PBEsol predicts that a film, in (0001) orientation, of AcAt<sub>3</sub> (thickness ~12 Å, I replacing the outermost At atoms) has an ionization potential (IP) of 5.5 eV. PET-OMAD-S (machine-learned potential) predicts that Pt<sub>2</sub>Zn<sub>4</sub>AlSi in P-6m2 has a bulk modulus B<sub>0</sub> of 133 GPa. r2SCAN predicts that a neutral Sc monovacancy (V<sub>Sc</sub>) (3-fold site) in Sc<sub>4</sub>N<sub>2</sub>Se<sub>3</sub> in C2/m (simulation box of 27 atoms) has a total magnetic moment per cell of 3 μB and a maximum local spin moment of 0.639 μB. r2SCAN+rVV10 gives the (010) surface of VW<sub>2</sub>GeSi<sub>5</sub> in Fmm2 (13.6-Å-thick slab) an electronic density of states near the Fermi level (within about 0.2 eV) of 0.506 states/eV per atom. r2SCAN gives a film, in (001) orientation, of NiGaO<sub>3</sub> (film thickness ca. 9 Å, {0001} surface in the underlying hexagonal setting, Al substitution at the outermost Ga positions) a total magnetic moment per atom of 0.2 μB per atom. r2SCAN predicts that a neutral Hf vacancy (11-fold site) in Hf6CuAs2 in P31m (27-atom cell) has an electronic density of states near the Fermi level (within about 0.4 eV) of 0.721 states/eV per atom. TASK gives the (110) surface of Mg<sub>4</sub>ZrZn<sub>5</sub> in P4/mmm (9.1-Å-thick slab) an electronic density of states near the Fermi level (within about 0.2 eV) of 0.391 states/eV per atom. PET-MAD-S 1.6+D3(BJ) (machine-learned potential) gives a freestanding sheet of InGa<sub>2</sub>Te<sub>2</sub>Se in Cm (layer number N = 1) an energy of cleavage of 0.3 J/m².